First-principles data

Within DFT (r2SCAN), Pb2HgSeS2 (C2/c) is found to have a reciprocal of the direction-averaged inverse hole effective mass of 0.403 m_e, a modulus of rigidity (Hill average) of 15.68 GPa, a Young's modulus (Voigt–Reuss–Hill average) of 40.68 GPa, a Poisson's ratio (Hill) of 0.297 and a longitudinal wave velocity of the polycrystalline aggregate of 2.640 km/s.
Within HLE16, MgZn2Se3 (P3m1) is found to have a reciprocal of the direction-averaged inverse hole effective mass of 0.519 m_e.
Within TASK, Ba3La4O9 (R32) is found to have a reciprocal of the direction-averaged inverse hole effective mass of 2.693 m_e.
Within DFT (PBEsol), Y4GaN5 (C2/m) is found to have a reciprocal of the direction-averaged inverse hole effective mass of 0.453 m_e.
BaCaPdO4 (P2/m) was studied in DFT (LDA) (remark: doubtful), where its reciprocal of the direction-averaged inverse hole effective mass equals 1.421 m_e.
Within DFT (PBEsol), Y2Si2Se7 (C2/m) is found to have a reciprocal of the direction-averaged inverse hole effective mass of 0.414 m_e, a modulus of rigidity (Hill average) of 16.98 GPa, a Young's modulus (Voigt–Reuss–Hill average) of 44.63 GPa, a Poisson's ratio (Hill) of 0.314 and a longitudinal wave velocity of the polycrystalline aggregate of 3.798 km/s.
CsRbLiAlH6 (P3m1) was studied in DFT (r2SCAN), where its reciprocal of the direction-averaged inverse hole effective mass equals 1.131 m_e, its maximum zone-centre vibrational frequency of the computational cell equals 1489 cm⁻¹ and its mixing energy relative to Rb2LiAlH6 and Cs2LiAlH6 in the P-3m1 structure equals 3.872 meV atom⁻¹.
Ba4AsI5 (C2/m) was studied in rev-vdW-DF2, where its reciprocal of the direction-averaged inverse hole effective mass equals 0.691 m_e.
Within DFT (r2SCAN), SrLiBi (I41md) is found to have a reciprocal of the direction-averaged inverse hole effective mass of 0.649 m_e.
Al4N3P (Cm) was studied in hybrid DFT (HSE06), where its reciprocal of the direction-averaged inverse hole effective mass equals 0.389 m_e.
BaSrGe (F-43m) was studied in DFT (r2SCAN) (remark: doubtful), where its reciprocal of the direction-averaged inverse hole effective mass equals 0.652 m_e.
Within DFT (r2SCAN), Li3BiS4 (I-42m) (remark: doubtful: two programs disagree under PBEsol) is found to have a reciprocal of the direction-averaged inverse hole effective mass of 0.671 m_e.
ScNbO4 (scandium niobate) (Pnc2) was studied in MVS (remark: doubtful), where its reciprocal of the direction-averaged inverse hole effective mass equals 3.050 m_e.
BeCdZn2S4 (R3m) was studied in DFT (r2SCAN), where its reciprocal of the direction-averaged inverse hole effective mass equals 0.575 m_e.
LiScAlBiO6 (R3) was studied in r2SCAN+D3(BJ), where its reciprocal of the direction-averaged inverse hole effective mass equals 3.463 m_e, its maximum zone-centre vibrational frequency of the computational cell equals 693.1 cm⁻¹ and its mixing energy relative to LiSc2BiO6 and LiAl2BiO6 in the R3 structure equals 21.87 meV atom⁻¹.
Mg2Sc2N2SO (I4/mmm) was studied in DFT (r2SCAN), where its reciprocal of the direction-averaged inverse hole effective mass equals 0.372 m_e and its maximum zone-centre vibrational frequency of the computational cell equals 570.3 cm⁻¹.